Sr<sub>4</sub>Nb<sub>3</sub>SbO<sub>14</sub> (Cm, no. 8) was studied in LDA (remark: doubtful: it includes the strain energy of another functional's geometry), where its energy of mixing from Sr2Nb2O7 and Sr2Sb2O7 in the Cmc21 structure equals -7.387 meV/atom.
Within LDA, Sr<sub>2</sub>NbSbO<sub>7</sub> (Cm, no. 8) (remark: doubtful: it includes the strain energy of another functional's geometry) is found to have an energy of mixing from Sr2Nb2O7 and Sr2Sb2O7 in the Cmc21 structure of -15.68 meV/atom.